First-principles data

According to DFT (LDA), silver metaborate (AgBO₂) (C2/c, No. 15) has a bulk modulus of 112 GPa.
At the MACE-MPA-0 (machine-learned potential) level, BrCs₂INa₂O (I4mm, No. 107) shows a bulk modulus of 15 GPa.
According to DFT-PBEsol, GeRuV (P-6m2, No. 187) has a bulk modulus of 222 GPa.
At the DFT-PBEsol level, BaGa₂LuPd₂ (P-3m1, No. 164) shows a bulk modulus of 66 GPa.